cubic ScAl3(100) on tetragonal KN3(112) was studied in r2SCAN+rVV10, where its shortest interatomic distance across the interface equals 2.27 angstrom and its interface dipole Δ equals 2.16 eV.